1. KCu4S3 (No. 123): r²SCAN+rVV10 total magnetic moment per atom 0.0 μB per atom
2. ThMn4As4 (No. 10): HSE06 computed band gap 0.2 eV
3. Cu2ZrCl6 (No. 147): r²SCAN+D4 ΔHf -1.5 eV/atom
4. NbO2I (No. 62): r²SCAN+D4 wavenumber of the softest optical phonon 15 cm⁻¹, highest Γ-point phonon frequency including LO–TO splitting 851 cm⁻¹, summed width of the hyperbolic frequency windows 435 cm⁻¹, ω_min of the polar optical modes 89 cm⁻¹
5. Cd3ZnSe4 (No. 215): the Wannier-Mott model (on r²SCAN's masses and permittivity) a_exc (Wannier-Mott) 47.4 Å, exciton binding energy Eb (Wannier–Mott model) 0.023 eV
6. technetium heptoxide (No. 61): r²SCAN+rVV10 with independent particles and HSE06's gap, where absorption reaches 1 per μm absorption onset (α = 1 μm⁻¹) 4.00 eV
7. KNaBe2F6 (No. 2): r²SCAN, of the electrons alone, at long wavelengths birefringence magnitude 0.007, refractive index n 1.320
8. LiRhSeS (P3m1), temperature: 300, bands: hse06, carriers: holes, doping: 19: strained cells' levels (r²SCAN, without spin-orbit coupling) hole deformation potential 0.9 eV
9. alpha-LiAlO2 (R-3m): an independent-particle absorption spectrum (r²SCAN, shifted to HSE06's gap) absorption coefficient at 589 nm 0.00 per μm, optical birefringence at 589 nm 0.020, computed absorption onset offset E_onset − Eg 0.11 eV
10. Lu2AsO4(N3) (No. 2): r²SCAN+rVV10 static dielectric constant 10
11. BiCuHgS3 (No. 7): r²SCAN+rVV10 total magnetic moment per atom 0.0 μB per atom
12. CsNaPdP2 (C2/m): r²SCAN+rVV10 volume per atom 31 Å3/atom
13. ScSBr (P42/mmc): r²SCAN theoretical density 3.43 g/cc, E_hull (compound itself excluded from the hull) 16 meV per atom, atomization energy per atom 4.86 eV/atom
14. InPS4 (I-4): optB86b-vdW theoretical density 3.14 g/cc, E_hull (compound itself excluded from the hull) 1 meV per atom [experiment: density = 3.177 g/cm³ (tetragonal, calculated from X-ray cell)]
15. Rh3In2Se2 (No. 166): r²SCAN spread of SC gap Δ(k) over the FS, r2SCAN 53 %, clean-limit coherence length 356 nm, clean-limit London penetration depth (r2SCAN) 81 nm, electron–phonon coupling constant times mean square phonon energy in r2SCAN 106 meV², logarithmic moment ω_log of the Eliashberg spectral function at the r2SCAN level 11.3 meV
16. RbPt2 (Fd-3m): r²SCAN volume per atom 20 Å3/atom